NpSeO5, atomically thin sheet by LDA+U (remark: doubtful) -> calculated widest gap near the Fermi level 2.819 eV
α-PbO2-type manganese(II) fluoride by DD-RSH-CAM -> calculated widest gap near the Fermi level 8.412 eV, calculated gap between filled and empty levels 8.412 eV, largest spin moment on one atom 4.720 μB [experimental value: MnF2 (rutile, P42/mnm): band gap 9.0 eV, ordered moment 5 μB (for Mn)]
thortveitite-type indium disilicate, point defect Ta_{In}, 1 of 6 replaced by DD-RSH-CAM -> calculated widest gap near the Fermi level 4.075 eV, calculated gap between filled and empty levels 2.594 eV
MgAgAs-type TiPtGe, point defect Cr_{Ti}, 1 of 8 replaced by HSE06 -> calculated widest gap near the Fermi level 0.723 eV, calculated gap between filled and empty levels 0.723 eV, net spin moment of the cell 2 μB, largest spin moment on one atom 3.234 μB
In6AlP2As5 (Cm) by HSE12 -> calculated widest gap near the Fermi level 1.111 eV, calculated gap between filled and empty levels 1.111 eV
YAlCO (R-3m) by r2SCANh -> calculated widest gap near the Fermi level 1.364 eV, calculated gap between filled and empty levels 1.364 eV
RbK4CuO2Se (P4/mmm), point defect V_{Cu}^0, 36-atom simulation cell by B3PW91 -> calculated widest gap near the Fermi level 1.578 eV, net spin moment of the cell 1 μB, largest spin moment on one atom 0.434 μB
ordered Ga0.5Al0.5P0.75As0.25 (Pm) by HISS -> calculated widest gap near the Fermi level 2.364 eV, calculated gap between filled and empty levels 2.364 eV
Al7As6Sb (R3m) by HSE06 -> calculated widest gap near the Fermi level 1.103 eV, calculated gap between filled and empty levels 1.103 eV
MgHg3Te4 (Pmn21), neutral Te vacancy (site 3 of 3), 32-atom cell by HSE06 -> calculated widest gap near the Fermi level 1.279 eV, calculated gap between filled and empty levels 1.279 eV
IrGaS (Pmn21), point defect S_{Ir}^0, 24-atom simulation cell by HSE06 -> calculated widest gap near the Fermi level 0.592 eV, calculated gap between filled and empty levels 0.000 eV
half-Heusler VCoGe, point defect Ge_{V}^0, 24-atom simulation cell by r2SCAN -> calculated widest gap near the Fermi level 0.744 eV, calculated gap between filled and empty levels 0.000 eV